{"compound": "Ru2Al3", "space_group": "I4/mmm, tetragonal", "system": "vacancy-mediated niobium diffusion, starting from Nb on Ru's site and a vacancy of Ru, whose lowest pair has Nb moved to Al's site", "method": "r²SCAN", "Bader charge of Nb in the lowest-energy configuration [e]": 0.36, "μ(Nb) in the lowest-energy state [μ_B]": 0, "ΔV_rel (ground state) [Å^3]": 6.9, "minimum Nb-Ru distance in the ground state [Å]": 2.51, "minimum Nb-Al distance in the ground state [Å]": 2.72}